1. gas-phase dissociative ionization e⁻ + SeCl(NHMe) → Se(NHMe) + Cl⁺ + 2 e⁻: r2SCAN-D4//ωB97X-D3(BJ) (remark: not checked against measurements) 0 K thermochemical threshold energy 15.62 eV
2. the gas-phase dissociative ionization e⁻ + RuBr2(CO)3 → RuBr(CO)3⁺ + Br + 2 e⁻: r2SCAN-D4//ωB97X-D3(BJ) (remark: not checked against measurements) 0 K thermochemical threshold energy 10.59 eV